Simulation summary

r²SCAN predicts that tetragonal TaPt9Al2 [No. 123] has an elastic constant (C11) of 355 GPa, an elastic constant (C12) of 202 GPa, an elastic constant (C13) of 205 GPa, an elastic constant (C33) of 349 GPa, an elastic constant (C44) of 120 GPa and an elastic constant (C66) of 123 GPa.

r²SCAN gives orthorhombic Mn3SiC [No. 63] an elastic constant (C11) of 255 GPa, an elastic constant (C12) of 162 GPa, an elastic constant (C13) of 146 GPa, an elastic constant (C22) of 240 GPa, an elastic constant (C23) of 127 GPa and an elastic constant (C33) of 321 GPa.

r²SCAN predicts that triclinic BiCuW2O8 [No. 2] has an elastic constant (C11) of 162 GPa, an elastic constant (C12) of 86.4 GPa, an elastic constant (C13) of 49.2 GPa, an elastic constant (C22) of 220 GPa, an elastic constant (C23) of 77.5 GPa and an elastic constant (C33) of 109 GPa.

r²SCAN predicts that hexagonal Hf6FeTe2 [No. 189] has an elastic constant (C11) of 214 GPa, an elastic constant (C12) of 98.8 GPa, an elastic constant (C13) of 81.2 GPa, an elastic constant (C33) of 202 GPa and an elastic constant (C44) of 86.3 GPa.

r²SCAN predicts that orthorhombic BaPdZn3 [No. 63] has an elastic constant (C11) of 82.4 GPa, an elastic constant (C12) of 46.7 GPa, an elastic constant (C13) of 22.7 GPa, an elastic constant (C22) of 85.6 GPa, an elastic constant (C23) of 37.3 GPa and an elastic constant (C33) of 91.3 GPa.

r²SCAN+U gives triclinic CuMn2V3(PO4)6 [No. 1] an elastic constant (C45) of -0.2 GPa, an elastic constant (C46) of -7.6 GPa and an elastic constant (C56) of -3.6 GPa.

r²SCAN predicts that monoclinic LiSrBO3 [No. 14] has an elastic constant (C11) of 76.8 GPa, an elastic constant (C12) of 71.1 GPa, an elastic constant (C13) of 41.9 GPa, an elastic constant (C22) of 157 GPa, an elastic constant (C23) of 56.0 GPa and an elastic constant (C33) of 178 GPa.

r²SCAN predicts that triclinic La3Mo4O16F [No. 2] has an elastic constant (C45) of 0.3 GPa, an elastic constant (C46) of 1.8 GPa and an elastic constant (C56) of -3.5 GPa.